{"compound": "Ac4O4Br3Cl", "space_group": "I4mm", "method": "DFT-PBEsol", "bulk modulus B [GPa]": 63}
{"compound": "ScPbIO6", "space_group": "P312", "method": "MACE-MPA-0 (machine-learned potential)", "remark": "without LO-TO splitting", "top zone-centre optical mode [cm-1]": 663}
{"compound": "TaCo3", "space_group": "P63/mmc, hexagonal", "method": "DFT-PBEsol", "DOS near EF (about ±0.4 eV) [states/eV per atom]": 1.087}
{"compound": "Ba2LaNbO6", "space_group": "R-3, rhombohedral", "system": "Nb_Ba⁰ center, calculated in a cell of 30 atoms", "method": "DD-r2SCANH", "theoretical largest spacing between adjacent energy levels near the Fermi level [eV]": 2.713, "theoretical E_LUMO − E_HOMO [eV]": 0.000, "net spin magnetisation per cell [Bohr magnetons]": 1, "highest spin moment of any atom [Bohr magnetons]": 0.694}
{"compound": "Hg2Zn3Se5", "space_group": "Imm2, orthorhombic", "system": "(100) surface, film thickness 4.1 Å", "method": "DFT-HSE06", "ionization energy [eV]": 6.2}
{"compound": "Hf2NiSi2", "space_group": "C2/m, monoclinic", "method": "DFT-PBEsol", "lowest zone-center optical phonon frequency (negative if imaginary) [cm-1]": 90.66}
{"compound": "AlBNP", "space_group": "Pmc21, orthorhombic", "system": "Ge_B center, 1-in-8 replacement", "method": "r2SCAN+SOC", "theoretical largest spacing between adjacent energy levels near the Fermi level [eV]": 0.807, "theoretical E_LUMO − E_HOMO [eV]": 0.000}
{"compound": "CaSb", "space_group": "P-62m, hexagonal", "system": "V_Ca⁰ center (site 2 of 2), calculated in a cell of 36 atoms", "method": "TM", "theoretical E_LUMO − E_HOMO [eV]": 0.000}
{"compound": "TaMoTe4", "system": "sheet", "method": "DFT (LDA)", "vacuum work function [eV]": 5.1}
{"compound": "Y2FeIrGa4", "space_group": "Amm2", "method": "DFT-PBEsol", "remark": "not the ground state", "longitudinal sound velocity vl (polycrystalline) [km/s]": 4.432, "polycrystalline shear wave velocity [km/s]": 2.269, "Debye characteristic temperature from elastic data [K]": 291.8}
{"compound": "MoCo3", "space_group": "Pmmn, orthorhombic", "system": "(100) surface, film thickness 4.0 Å", "method": "PBEsol+DMFT", "long-time d-shell moment in the paramagnet (maximum over sites) [Bohr magnetons]": 0.505, "largest instantaneous d-shell magnetic moment [Bohr magnetons]": 1.838, "m*/m_band": 1.810}
{"compound": "Ir2Rh", "space_group": "Immm, orthorhombic", "system": "(001) surface, film thickness 12.1 Å", "method": "optB86b-vdW", "DOS near EF (about ±0.2 eV) [states/eV per atom]": 1.415}
{"compound": "SnFBr", "space_group": "P21/m, monoclinic", "system": "sheet, 2L", "method": "rVV10", "cleavage energy Ecl [J/m2]": 0.4}
{"compound": "Cd2GeAs4", "space_group": "Pnma", "system": "Mn substituting for Cd, 1 in 8", "method": "DFT-PBEsol", "substitution energy E_sub [eV]": 0.7}
{"compound": "AgInTe2", "space_group": "I-42d", "system": "Pt substituting for Ag, 1 in 8", "method": "rev-vdW-DF2", "remark": "doubtful: it includes the strain energy of another functional's geometry", "substitution energy E_sub [eV]": 1.1}
{"compound": "GaAl4P2As3", "space_group": "Imm2, orthorhombic", "system": "V_P⁰ center (next to 4 Al), calculated in a cell of 30 atoms", "method": "DFT-r2SCAN", "net spin magnetisation per cell [Bohr magnetons]": 1.002, "highest spin moment of any atom [Bohr magnetons]": 0.044}
{"compound": "RbBeI3", "space_group": "C2/m", "system": "neutral I vacancy (3-fold site), 30-atom cell", "method": "DD-RSH-CAM", "theoretical largest spacing between adjacent energy levels near the Fermi level [eV]": 3.371, "theoretical E_LUMO − E_HOMO [eV]": 3.371, "net spin magnetisation per cell [Bohr magnetons]": 1, "highest spin moment of any atom [Bohr magnetons]": 0.213}
{"compound": "Ti4Fe2Ir4Pd2Zn3Ga", "space_group": "Fmm2, orthorhombic", "method": "DFT-PBEsol", "DOS near EF (about ±0.4 eV) [states/eV per atom]": 0.355, "ΔH_mix relative to Ti2FeIr2PdZn2 (P-4m2) and Ti2FeIr2PdGa2 (P-4m2) [meV per atom]": -4.591}
{"compound": "InAl2B2As5", "space_group": "R3m, rhombohedral", "method": "PET-OMAD-S+D3(BJ) (machine-learned potential)", "E_f [eV/atom]": 0.1}
{"compound": "Nb3Al8", "space_group": "C2/m, monoclinic", "system": "(100) surface, film thickness 13.8 Å", "method": "DFT-PBEsol", "DOS near EF (about ±0.2 eV) [states/eV per atom]": 0.395}
{"compound": "Zr3Co2Ga4", "space_group": "P-6", "system": "Mn substituting for Co (next to 3 Ga and 6 Zr), 1 in 6", "method": "mBEEF", "DOS near EF (about ±0.4 eV) [states/eV per atom]": 0.439}
{"compound": "TaNi4P2", "space_group": "P42/mnm, tetragonal", "system": "(001) surface, film thickness 8.7 Å", "method": "r2SCAN+rVV10", "vacuum work function [eV]": 4.8}
{"compound": "NbRhPt3", "space_group": "Cmcm", "method": "DFT-PBEsol", "DOS near EF (about ±0.2 eV) [states/eV per atom]": 0.806, "polycrystalline shear modulus in the Voigt-Reuss-Hill approximation [GPa]": 118.9, "Hill-averaged Young's modulus [GPa]": 312.6, "Poisson's ratio from the Hill-averaged bulk and shear moduli": 0.314, "longitudinal sound velocity vl (polycrystalline) [km/s]": 5.039, "polycrystalline shear wave velocity [km/s]": 2.623}
{"compound": "In2Al2PSb2As", "space_group": "Cmm2, orthorhombic", "method": "DFT-r2SCAN", "longitudinal sound velocity vl (polycrystalline) [km/s]": 4.655, "polycrystalline shear wave velocity [km/s]": 2.603, "Debye characteristic temperature from elastic data [K]": 284.2}